Calculated properties

HSE06 ΔSCF on r2SCAN+rVV10 geometries gives a surface O atom (bonded to H and Zn, and to Ga of the adsorbate; 0.4 Å above the adsorbate-free surface's top heavy atom) beside the adsorbed product of the step O-H* + O-GaMe2* → (O)2GaMe* + CH4 (earlier: GaMe3 binds at O-H and loses Me as CH4) on (0001) face of wurtzite-structure ZnO after hydroxylation, carrying 5.6 OH bridges per nm² (surface coverage 0.92 nm⁻²) (remark: its lab check passed, but had no case like this; the slab has an unscreened polarization field; the slab's own field lowers the top's lines by roughly 0.2 eV against the substrate's; the product may have lower forms) an O 1s BE (vs. E_vac of the adsorbate-free surface, one-point calibration to experiment) of 534.63 eV and an O 1s chemical shift referenced to the substrate's own O 1s line of 1.51 eV.
HSE gives an O–Hf defect pair (O_i–Hf_La) in A-type lanthanum oxide (charge 0, spin 1/2, about Cs symmetry, nucleus: La with 8 O at 2.38 to 2.97 Å, 2.97 Å from the atom with the most spin, mean of 2 alike) (remark: this charge is never the stable one; the isotropic part lacks core polarization) a smallest-magnitude principal value of the ¹³⁹La hyperfine tensor of -17.2 MHz, a ¹³⁹La A-tensor principal component (intermediate in magnitude) of -18.0 MHz and a largest-magnitude principal value of the ¹³⁹La hyperfine tensor of -21.6 MHz.
RPBE//rev-vdW-DF2 gives cyclo[CH2CH2CH2CHCH]* → cyclo[CH2CH2CHCHCH]* + H* on Si/Ti-terminated Ti5Si3(0001) (remark: not checked against measurements; the program warned about an electronic state) an energy of reaction with all species adsorbed separately of -0.54 eV.
r²SCAN predicts that a Si dangling bond backed by three Si atoms near the interface of SiO2 on Si0.75Ge0.25(001) under strain to Si (0.8 Å into the Si0.75Ge0.25 from interface 2, total charge +1, reaction: Si-H → H in one of that atom's back bonds) (remark: one path at one site in one model; the products have a lower arrangement; the same calculation in HSE06 missed its lab check) has a backward barrier of 0.24 eV.
r2SCAN+rVV10 gives the band of the symmetric N-C stretch of CH3 bonded to N (2 modes per cell) at the reacting site before the step O-Hf(C5H5)(NMe2)2* → O-HfH(C5H5)(NMe2)* + MeN=CH2 (earlier: HfCp(NMe2)3 binds at O-H and loses NMe2 as HNMe2) on hydroxylated (101) face of α-cristobalite SiO2 with 4.9 OH nm⁻² present as single silanols (lateral cell size 1.6 nm²) (remark: such values missed their lab check in r2SCAN+rVV10) a harmonic band position averaged over modes with intensities as weights of 947 1/cm and a harmonic vibrational frequency upon H-to-D isotopic substitution of 833 1/cm.
r²SCAN predicts that interfacial Ar in the Cu(111)/N-TiN(111) coincidence interface (N-terminated TiN) (area per solute 0.66 nm², supercell with 4:3 surface cells, rotation angle 30°, in-plane strains in TiN of -2.4% and -2.4%) (remark: not checked against measurements; an idealized interface, with no sites tried inside the TiN) has a segregation energy at the most stable site, relative to a substitutional site in bulk Cu (negative = favorable segregation) of -0.76 eV.
r2SCAN on HSE06 geometries gives a Zn–Ca defect pair (Zn_Al–Ca_Al) in aluminum nitride (charge 0, spin 1, about C1 symmetry, nucleus: N with 3 Al at 1.90 to 1.94 Å and 1 Ca at 2.23 Å, with the most spin) (remark: in a test radical the isotropic part was over 25% off the all-electron value) an isotropic hyperfine parameter A_iso of ¹⁴N of 20.4 MHz and a dipolar hyperfine coupling T of ¹⁴N (A∥ = A_iso + 2T) of 16.4 MHz.
LAK on r2SCAN geometries predicts that an O atom (bonded to 3 Ga at 1.80 to 1.96 Å) in amorphous form of Ga2O3 (defect-free, melt-quenched sample 5) (remark: such values missed their lab check; a learned potential made the glass) has a C_Q (e²qQ/h) of ¹⁷O of 5.12 MHz.
HSE06 on r2SCAN+rVV10 geometries gives Si,Sn-codoped polar orthorhombic HfO2 (Pca2₁) with 3.12% Si and 3.12% Sn on the cation sites (zero pressure, single Hf30SiSnO64 SQS realization, lowest switching path found with all atoms free to move independently, 32 f.u.) a calculated band gap (at the transition state) of 5.66 eV.
HSE06 on r2SCAN geometries predicts that c-Ge (Fd-3m) containing 1.4×10²¹ Mg atoms per cm³ on lattice sites (3.12 at.%) (periodic neutral impurities, r2SCAN lattice of the undoped host, spin-orbit coupling neglected, conduction band minimum taken at the L point) (remark: not checked against measurements) has a ΔEC on doping, lowest sublevel of the split edge of 0.060 eV, a spectral weight of the lowest CBM-derived level of 71 %, a doping-induced shift of the second-lowest level of the split conduction band edge of 0.510 eV and a spectral weight of the second-lowest level formed by splitting of the conduction band edge Ec of 13 %.
rev-vdW-DF2 gives Si2H6* on Si-terminated RhSi(011) (MnP prototype, b < a < c) at a preadsorbed Si coverage of 12.6 nm⁻² (simulation cell of 1.58 nm² in the surface plane) (remark: the search may have missed a lower arrangement of the layer) a Bader charge on the adsorbate (net) of -0.05 e, a work function change upon adsorption, ΔΦ of -0.01 eV and a maximum harmonic vibrational wavenumber of the adsorbate of 2153 1/cm.
r2SCAN ΔSCF on r2SCAN+rVV10 geometries gives a Ta atom (bonded to 5 Cl, and to O of the surface) of intact adsorbed TaCl5 on bare m-HfO2(-111) surface (surface coverage 0.76 nm⁻²) (remark: not checked against measurements; less sure for a transition metal in a compound) a Ta 4f7/2 core-level shift with respect to Ta bound to 5 Cl atoms in gaseous TaCl5 of -1.76 eV, an initial-state contribution to the Ta 4f7/2 core-level shift relative to Ta bonded to 5 Cl in gas-phase TaCl5 of -0.49 eV and a screening term in ΔEB(Ta 4f7/2) relative to Ta bound to 5 Cl in TaCl5(g) of -1.27 eV.
binary-encounter-Bethe (BEB) theory on G0W0 levels//ωB97X-D3(BJ) gives gaseous Ir(MeCp)(chd) (name: (1,3-cyclohexadiene)(methylcyclopentadienyl)iridium) (remark: not checked against measurements) a total electron-impact ionization cross section at 8 eV of 0.231 Å², a total electron-impact ionization cross section at 10 eV of 2.02 Å², a total electron-impact ionization cross section at 12 eV of 4.43 Å², a total electron-impact ionization cross section at 15 eV of 9.13 Å², a total electron-impact ionization cross section at 20 eV of 17.7 Å² and a total electron-impact ionization cross section at 30 eV of 29.4 Å².
r²SCAN predicts that an O atom (bonded to 1 In and 3 Zn; 3.21 Å from the defect) at an O vacancy holding one H (charge -1; as H on metal; the missing O was bonded to 1 In and 3 Zn; nearest metals In at 1.6 Å, Zn at 2.0 Å, Zn at 2.0 Å, Zn at 2.2 Å and Zn at 3.1 Å) in amorphous In-Ga-Zn oxide (In:Ga:Zn = 2:1:3) (remark: not checked against measurements; a learned potential made the glass; it may ionize in a larger cell; metals trap two of the electrons, and in HSE06 such forms are almost never as stable as charge +1; without the cell's charged background, about 0.2 eV higher per unit of positive charge; with the core hole its sign may differ) has an initial-state O 1s core-level binding energy shift relative to the O average in the defect-free film of -0.18 eV and an initial-state O 1s core-level binding energy shift relative to the same atom in the defect-free structure of 0.11 eV.
HSE gives a Pt–Ga defect pair (Pt_Si–Ga_Si) in silicon (charge 0, spin 1/2, about Cs symmetry, nucleus: Si with 4 Si at 2.35 to 2.36 Å, 5.99 Å from the atom with the most spin, mean of 2 alike) (remark: the isotropic part lacks core polarization) a ²⁹Si isotropic hyperfine coupling constant of -13.2 MHz and a ²⁹Si dipolar hyperfine coupling T (A∥ = a_iso + 2T) of -2.42 MHz.
r²SCAN predicts that a P–N defect pair (P_Si–N_O) in zircon-type hafnium silicate (q = 0) has a Q_O (Bader, single atom at r = 3.2 Å from the defect centre) of -1.48 e, a Q_O (Bader, single atom at r = 3.4 Å from the defect centre) of -1.48 e, a Q_Hf (Bader, single atom at r = 3.6 Å from the defect centre) of 2.74 e, a mean Bader charge on 2 O atoms at 3.7 Å from the defect centre of -1.48 e, a mean Bader charge on 2 Hf atoms at 3.9 Å from the defect centre of 2.74 e and a Q_O (Bader, single atom at r = 4.8 Å from the defect centre) of -1.49 e.
r2SCAN with half a core hole gives an O atom (neighbours Ga at 1.80 Å (which has 4 O), Ga at 1.86 Å (4 O), Zn at 1.99 Å (4 O)) in amorphous Ga-Zn oxide (Ga:Zn = 5:1) (defect-free, quenched sample 3, 1 eV broadening, energy scale calibrated to ZnO's measured peak) (remark: not checked against measurements; a learned potential made the glass) an O K-edge XAS cross section at the maximum of the sole peak of 1.05 Mb.
HSE gives a W–La defect pair (W_Hf–La_Hf) in HZO (space group Pc) (ordered alloy, lowest-energy configuration for each charge state) (remark: the supercell may bias an open shell's anisotropy; not checked against measurements) a lowest eigenvalue of the elastic dipole tensor in charge state -1, with the Fermi level at the VBM (positive for lattice expansion) of 12.0 eV, an intermediate principal double-force moment of the defect (elastic dipole, positive = expansive), charge -1, Fermi level at the top of the valence band of 15.5 eV and a maximum eigenvalue of the elastic dipole tensor Pij for q = -1 and EF = E_VBM (positive = expansive) of 21.5 eV.
r²SCAN gives an O atom (bonded to 1 In and 2 Ga; 2.59 Å from the defect) at an O vacancy holding one H (charge -1; as H on metal; the missing O was bonded to 1 In, 1 Ga and 1 Zn; nearest metals Zn at 1.9 Å, Ga at 1.9 Å, In at 2.2 Å, Ga at 3.2 Å and In at 3.7 Å) in amorphous In-Ga-Zn oxide (In:Ga:Zn = 3:2:1) (remark: not checked against measurements; a learned potential made the glass; metals trap two of the electrons, and in HSE06 such forms are almost never as stable as charge +1; without the cell's charged background, about 0.2 eV higher per unit of positive charge; with the core hole its sign may differ) an initial-state O 1s core-level binding energy shift relative to the O average in the defect-free film of 0.59 eV and an initial-state O 1s core-level binding energy shift relative to the same atom in the defect-free structure of 0.39 eV.
r2SCAN+rVV10 on rescaled r2SCAN geometries predicts that interstitial C in TiSi2 (space group Cmcm) (most stable site, C taken from CH4 with release of H2) (remark: not checked against measurements) has a solution energy without ZPE correction of 3.69 eV and a solution energy including r2SCAN zero-point energy of 3.15 eV.
GGA-PBEsol gives the band of the N-C stretch of CH3 bonded to N (one mode per cell) at the reacting site after the step NMe2* → NMe* + CH3* (earlier: NMe2 is adsorbed alone) on bare Ru(0001) (1.0 nm² cell) (remark: such values missed their lab check in r2SCAN+rVV10; the product may have lower forms) a harmonic vibrational wavenumber ν̃ of 1078 1/cm.
r2SCAN with semicore states predicts that an O atom (bonded to 1 In and 2 Ga at 1.83 to 2.12 Å) in a-In–Ga–Zn–O with cation ratio In:Ga:Zn = 2:3:1 (defect-free, melt-quenched sample 7) (remark: such values missed their lab check; a learned potential made the glass) has a C_Q (e²qQ/h) of ¹⁷O of 5.39 MHz.
RPBE//rev-vdW-DF2 predicts that the reaction Si3H8* + Cl* → SiH3SiH2SiH2* + HCl* on Ni-terminated δ-Ni2Si(100) (axes b < a < c) precovered with 5.7 Cl per nm² (simulation cell of 1.05 nm² in the surface plane) (remark: an adsorbed state may be short-lived; an adsorbate has partly split; the barrier may be too high, as the path starts above the reactants' lowest state; the layer rearranges into a higher form than its reference, and a lower one may exist; close to its periodic image, so may depend on the cell's size) has an ETS − E(separately adsorbed products) of 2.12 eV.
RPBE predicts that Al migration along the fcc Rh Σ11 (113)[1-10] symmetric tilt GB (remark: the same calculation in r2SCAN missed its lab check) has an Em of the substitutional Al–Rh vacancy pair along [1-10] of 0.82 eV, an Em of the substitutional Al–Rh vacancy pair along [33-2] of 1.50 eV, an activation energy for migration of the Al interstitial or interstitialcy along [1-10] of 1.81 eV and an activation energy for migration of the Al interstitial or interstitialcy along [33-2] of 1.91 eV.